Computed values

MoTaV2C4 (010) surface (C2/m, monoclinic), 7.5-Å-thick slab | vdW-DF-cx | work function Φ: 4.32 eV
4Hb-TaSe2 (P63/mmc, hexagonal), ultrathin sheet, 1 monolayer | PBE+D3(BJ) | work function Φ: 4.62 eV
Sn2InAu, (110)-cut slab, roughly 7 angstroms thick, using the ordered phase's crystallographic axes | r²SCAN | work function Φ: 4.21 eV
Mo5W2 (001) surface (C2/m, monoclinic), 5.2-Å-thick slab | r2SCAN+SOC | work function Φ: 3.70 eV
β-PbLi (110) surface (Pm-3m, cubic), 5.0-Å-thick slab | revPBE | work function Φ: 3.29 eV
osbornite (TiN), (001) surface, 8.4-Å-thick slab | PBE | work function Φ: 2.75 eV [experiment: TiN (Fm-3m): work function 3.74 eV]
WRuO4 (Cmmm), (010) surface, 6.8 Å film | vdW-DF-C09 | work function Φ: 5.55 eV
BiSbS3, neutral antimony vacancy defect (Vac_Sb) in a sheet, 20-atom simulation cell | r²SCAN (remark: doubtful) | work function Φ: 6.12 eV
ordered Hf0.5Ti0.5GeSi (110) surface (F222, orthorhombic), 4.4-Å-thick slab | r²SCAN | work function Φ: 4.64 eV
Os2ThSi2 (100) surface (I4/mmm, tetragonal), 8.4-Å-thick slab | r2SCAN+SOC | work function Φ: 4.34 eV
ordered Zr0.5Ti0.5Si (100) surface (Pmn21, orthorhombic), 5.6-Å-thick slab | PBEsol | work function Φ: 3.93 eV
CaBi2 (Cmcm), (001) surface, 9.0 Å film | r2SCAN+D3(BJ) | work function Φ: 3.61 eV
CrB-type NiZr (001) surface, 10.2-Å-thick slab | SCAN | work function Φ: 3.98 eV
L12 MgAg3 (111) surface, 9.6-Å-thick slab | PBE (remark: doubtful: the k-mesh, or the interpolation on it, may be too coarse) | work function Φ: 4.32 eV
3R-NbS2, ultrathin sheet, 2 ML | rVV10 | work function Φ: 6.26 eV
AuCuSn2, (10-10) film, about 8 Å thick, with In for the outermost Sn | PBE | work function Φ: 3.91 eV